Simulation summary

Task: estimate the GGA-PBEsol result for Ba2CaWS6 in #87 (-2% biaxial strain in the (001) plane).
Answer: strain energy per atom 6.369 meV atom⁻¹ and average in-plane stress (tensile positive) -2.138 GPa

Q: What does r²SCAN give for Pb2FeTaO6 in Fm-3m (spins alternating (001) planes)?
A: The ρ_calc is 9.695 g/cm^3 and the mean distance to the closest neighbouring atom is 2.156 Å.

Q: What does PW91 give for PtSi (platinum silicide) in #225?
A: The calculated energy band gap is 0.0 eV.
In experiments on PtSi (phase not stated), the band gap is 0 eV (metallic, no gap).

Task: estimate the PET-OMAD-S (machine-learned potential) result for ZnSiN2 in P3m1 (+1.6% uniaxial strain along [1-100]) (remark: without LO-TO splitting).
Answer: top zone-centre optical mode 996 cm^-1

Q: What does GGA-PBEsol give for NbAsO5 (niobium oxide arsenate) in #129?
A: The B0 is 105 GPa.

Task: estimate the PET-OMat-S (machine-learned potential) result for MgMnO2 in #123 (remark: not the ground state).
Answer: min. optical phonon freq. at Γ (imag. as negative) -230.5 cm^-1

Q: What does vdW-DF2 give for LiPtGa2 in #225?
A: The density of states within about 0.2 eV of the Fermi energy is 0.317 states/eV per atom and the mean Fermi velocity ⟨vF⟩ is 8.852 10⁵ m/s.

Q: What does r²SCAN give for Ti6AlSiC4 in #187 (+2% biaxial strain in the (0001) plane)?
A: The length of lattice vector a is 3.130 Å, the c-axis length is 17.96 Å, the ρ_calc is 4.255 g/cm^3, the mean distance to the closest neighbouring atom is 2.235 Å, the shortest Si–neighbor distance in the first coordination shell is 2.708 Å and the longest center-to-vertex distance in the Si coordination polyhedron is 2.708 Å.
As measured, unstrained Ti3Si0.5Al0.5C2 (alloy, P63/mmc) has a density of 4.35 g/cm³ (polycrystal, 298 K).

Q: What does GFN1-xTB (tight binding) give for Si (silicon) (at 8 GPa)?
A: The Voigt–Reuss–Hill shear modulus is 47.49 GPa, the polycrystalline Young's modulus (Hill) is 126.8 GPa, the elastic modulus C11 is 173.2 GPa, the elastic modulus C12 is 106.3 GPa and the elastic modulus C44 is 60.06 GPa.
Measurements on Si (Fd-3m) at ambient pressure find a shear modulus of 66.2 GPa. Measurements on Si (cubic, Fd-3m) at ambient pressure find a C11 of 166 GPa (single crystal, 298 K), a C12 of 63.9 GPa (single crystal, 298 K) and a C44 of 79.6 GPa (single crystal, 298 K). Measurements on Si (diamond, Fd-3m) at ambient pressure find a Young's modulus of 160 GPa.

Task: estimate the GGA-PBEsol result for Zr3Si3N8 in #174 (on the lattice of Ge3Si3N8).
Answer: mean distance to the closest neighbouring atom 1.778 Å and avg. NN distance at the Zr site (4 neighbors) 2.025 Å

Task: estimate the PET-OMat-S (machine-learned potential) result for LiPd4HgAl2 in #166.
Answer: Voigt–Reuss–Hill shear modulus 27.90 GPa, polycrystalline Young's modulus (Hill) 77.05 GPa, elastic modulus C11 184.2 GPa, elastic modulus C12 101.1 GPa, elastic modulus C13 84.59 GPa and elastic modulus C33 109.9 GPa

Q: What does GGA-PBEsol give for ScBiTi2O6 in R3?
A: The average volume per atom is 12 Å³ per atom.